Simulation summary

r²SCAN with HSE06 band edges run on MgZn7Se8 (F-43m), Bi on Se's site, an ordered alloy, on the 16e site with 4 Zn neighbours at a mean 2.47 Å (remark: this method missed its lab check) finished: lowest stable net charge = -1 e
RPBE run on Si diffusion along the coincident-site Mo(110)/TaN(0001) heterointerface (Ta-terminated, WC-type TaN), matched at 15:14 surface cells, rotated by 0.4°, TaN strained by 1.4% and -0.7% (remark: the same calculation in r2SCAN missed its lab check; an idealized interface) finished: activation energy for diffusion along [-111] (including any defect formation energy) = 3.93 eV, activation energy for diffusion along [1-12] (including any defect formation energy) = 3.75 eV
ωB97M-V//ωB97X-D3(BJ) run on gas-phase proton-transfer reaction Ta(NH2)Br4 + NH3 → Ta(NH2)2Br3 + HBr (remark: this method missed its lab check on activation energies) finished: H(TS) − ΣH(isolated starting reactants) at 298 K for step 2 of 2 on the singlet path = 28.4 kJ/mol
harmonic transition-state theory on optB88-vdW//rev-vdW-DF2 run on reaction Ni(CH2CHCH2)(Cp)* → Ni(cyclo[CCHCHCHCH])(CH2CHCH2)* + H* on Ni-terminated δ-Ni2Si(100) (axes b < a < c) (remark: the same calculation in rev-vdW-DF2 missed its lab check on barriers; an adsorbate's ring lies on the surface, and has nearly left its metal; close to its periodic image, so may depend on the cell's size; the barrier may be too low, as DFT didn't follow the whole path) finished: log10 k_fwd (s⁻¹) at 200 °C = -1.3, log10 k_fwd (s⁻¹) at 300 °C = 1.3, log10 k_fwd (s⁻¹) at 400 °C = 3.1, log10(k_rev/s⁻¹) at 300 °C, per site at unit coverages = 1.4
r²SCAN+rVV10 run on amorphous SiOₓ with x = 1.5 (modelled as Si44O66), reaction Si-O + HCl → Si-Cl + H-O of one molecule with one Si-O bond, at one 1.66 Å bond picked for a low transition state, with the attacked Si bonded to 3 O and 1 Si, and the leaving O to 2 Si at an angle of 121° to the bond (remark: not checked against measurements; the glass is a bond-switching model) finished: E(pre-reaction complex) − E(empty glass) − E(free molecule) = -0.10 eV
RPBE//r²SCAN+rVV10 run on Ge(100)-(2×1) + 1 H per dimer atom + 6.3 O/nm², 1.28 nm² cell (remark: a rebuilt layer, which a real surface needn't reach; r2SCAN+rVV10 missed its lab check on level shifts) finished: ΔE_vac vs. the unmodified surface (referenced to the potential deep in the slab) = 0.63 eV
HISS run on O interstitial near the o-Hf0.5Zr0.5O2(100)/a-Al2O3 interface, 4.4 Å into the amorphous Al2O3 from interface 1, bonded to 3 Al at charge 0, bonded to 3 Al at charge -2, Fermi level at the VBM of orthorhombic Hf0.5Zr0.5O2, against O2 molecules (remark: one site in one model; the defect moves or rebonds away from this site; not checked against measurements) finished: formation energy, charge state 0 = 0.57 eV
HSE06 on r²SCAN geometries run on low-density amorphous InGaZnO4 (5.24 g/cm³), O atom (bonded to 3 In and 1 Zn; 3.53 Å from the defect) at an O vacancy holding two H (charge 0; as two H on metals; the missing O was bonded to 1 In, 1 Ga and 1 Zn; nearest metals Ga at 1.7 Å, Zn at 2.0 Å, In at 2.6 Å, Zn at 3.0 Å and In at 3.6 Å) (remark: such values missed their lab check; a learned potential made the glass; includes a lasting rearrangement of the glass) finished: ¹⁷O QCC (C_Q) = -2.46 MHz
B3LYP-D4/C-PCM run on AlCl2(H2O)–OAl(OH)2(H2O) in aqueous solution, before any attack on the bond shown by the dash finished: Al(central)–O(leaving) bond length = 1.819 Å
DD-PBE0 on HSE06 geometries run on cubic Y2O3 (Ia-3, cubic), F–F complex (F_{O}–F_{O}), charge +1, spin 1/2, about C1 symmetry, nucleus: Y with 6 O at 2.28 to 2.33 Å, 3.89 Å from the atom with the most spin (remark: hardly checked against measurements for such a metal; this charge is never the stable one; the orbital term is left out, and may be large; the isotropic part lacks core polarization) finished: ⁸⁹Y isotropic hyperfine coupling constant = -18.8 MHz, ⁸⁹Y dipolar hyperfine coupling constant T (A∥ = A_iso + 2T) = -1.13 MHz
r²SCAN+rVV10 run on hydroxylated anatase TiO2(001), with 4.7 terminal OH per nm², surface O atom (bonded to H and Ti, and to Ga of the adsorbate; donating an H bond to O; 0.1 Å below the adsorbate-free surface's top heavy atom) beside intact adsorbed GaMe3, coverage 0.78 per nm² (remark: the real surface's full reconstruction is left out) finished: O–H bond length = 1.01 Å, O–Ti bond length = 1.82 Å, interatomic distance of the O-Ga bond (substrate to adsorbate) = 2.13 Å, donated H-bond length (H···O) = 1.52 Å
rev-vdW-DF2 run on interstitial O atom beneath the Ru(10-10) surface, the most weakly bound atom of an adsorbed layer of 4.3 O atoms/nm² (3 per cell), with the others left on the surface, most stable site 2.15 to 4.3 Å deep finished: maximum displacement d_max of any host atom in response to all O in the supercell = 0.35 Å, lattice distortion energy of the host per cell, induced by all O atoms together = 2.21 eV
PBEsol on HSE06 geometries run on alpha-quartz SiO2 (P3221, trigonal), Li–Al complex (Li_{i}–Al_{Si}), charge -1, spin 1/2, about C1 symmetry, nucleus: Si with 4 O at 1.65 to 1.73 Å, with the most spin (remark: this charge is never the stable one; the isotropic part lacks core polarization) finished: isotropic part of the ²⁹Si hyperfine tensor = -379 MHz, ²⁹Si anisotropic hyperfine parameter b (with A∥ = a + 2b) = -20.6 MHz
DFT (r2SCAN) run on a-In–Ga–Zn–O with cation ratio In:Ga:Zn = 1:4:1, O atom (bonded to 1 Ga and 2 Zn at 1.84 to 1.91 Å), defect-free, quenched sample 8 (remark: such values missed their lab check; a learned potential made the glass) finished: ¹⁷O QCC (C_Q) = 4.44 MHz, electric-field-gradient (EFG) asymmetry η = 0.34
LDA on rescaled PBEsol geometries run on cubic Rh (Fm-3m, cubic), step along [001] on the (110) surface, unreconstructed, one layer high (remark: not checked against measurements; not converged with the slab's thickness or the k-mesh; not resolved from the numerical error) finished: A in the step energy per length β(w) = β0 + A/w² (w = terrace width) = 103 meV Å
DD-RSH-CAM run on tetragonal ZrSiO4 (I41/amd, tetragonal), Ca-for-Si substitution (Ca_{Si}) (remark: this charge state isn't settled) finished: shortest Ca–O bond length, q = 0 = 2.07 Å, off-centre displacement of the Ca atom at charge 0 = 0.66 Å, shortest Ca–O bond length, q = -2 = 2.02 Å, off-centre displacement of the Ca atom at charge -2 = 0.06 Å
rev-vdW-DF2 run on dissociation of adsorbed MoBr into adsorbed Mo and Br on Si-terminated hexagonal MoSi2(10-11) (remark: this method missed its lab check; no saddle, and the path may rise further) finished: energy barrier of the proposed pathway from the adsorbed reactant = 0.75 eV
rev-vdW-DF2 run on Co(tmeda) adsorbed on Al/Co-terminated CoAl(110) precovered with 5.5 AlCl per nm², 0.91 nm² cell, tmeda: tetramethylethylenediamine (remark: an adsorbed state may be short-lived) finished: shortest adsorbate-to-substrate Co–Al bond distance = 2.41 Å, nearest-neighbour distance from adsorbate Co to surface Co = 2.61 Å, Co–N bond distance in the adsorbate = 2.04 Å, maximum C–N bond distance in the adsorbate = 1.49 Å, C–C bond distance in the adsorbate = 1.52 Å
RPBE ΔSCF on r²SCAN+rVV10 geometries run on adsorbate-free Ta (110) facet, N atom (bonded to 2 C and Si, and to Ta of the surface) of intact adsorbed SiMe3(NMe2), coverage 0.81 per nm² (remark: its lab check passed, but had no case like this) finished: N 1s binding energy (referenced to the Fermi level, calibrated to one measured line) = 399.70 eV
RPBE//rev-vdW-DF2 run on Ir(chd)(ads) + O(ads) → Ir(ads) + cyclo[CH(O)CHCH2CH2CHCH](ads) on Ir(100), chd: 1,3-cyclohexadiene (remark: the saddle is only one stage's, and another may be higher; DFT didn't follow the whole path) finished: transition-state energy relative to the separately adsorbed reactants = 2.51 eV
r²SCAN on HSE06 geometries run on 4H-SiC, Cl–Al complex (Cl_{C}–Al_{Si}), 4H polytype, charge -1, spin 1/2, on the hexagonal site of C and the quasi-cubic site of Si, about C1 symmetry, nucleus: Si with 4 C at 1.88 to 1.90 Å and 1 Si at 2.63 Å, 2.63 Å from the atom with the most spin finished: integrated spin magnetization in the atom's Voronoi volume = 0.056 electrons
PBEsol in Quantum ESPRESSO on r²SCAN+rVV10 geometries run on (001)-oriented polar orthorhombic ZrO2 (space group Pca2_1) between short-circuited tungsten-terminated WN(0001) electrodes, 8 cation planes thick, NiAs-type WN strained to fit the film, abrupt single-domain model, polarization counted from cubic fluorite (remark: not checked against measurements; the electrode is strained by up to 6.8%) finished: electric field in the film perpendicular to the interfaces (positive in the polarisation direction) = 1.2 MV/cm
r²SCAN with HSE06 band edges run on YAG (Y3Al5O12) (Ia-3d, cubic), Br-for-O substitution (Br_{O}) (remark: the host's gap may be too narrow; the carriers probably lie mostly on the host's atoms; this method missed its lab check) finished: (2+/+) level relative to the valence band maximum = 1.11 eV, (2+/+) level's depth below the conduction band minimum = 5.15 eV
HSE06 ΔSCF on r²SCAN+rVV10 geometries run on bare (10-10) facet of hexagonal wurtzite ZnO, F atom (bonded to Mo; F-Mo 1.85 Å) of intact adsorbed MoF6, coverage 0.75 per nm² (remark: its lab check passed, but had no case like this; at best metastable, as a reacted form is lower; a bond of the surface opens; less sure, as electrons probably drifted into a level that the hole pulls down) finished: BE(F 1s) relative to E_vac of the surface prior to adsorption (single-line experimental calibration) = 689.77 eV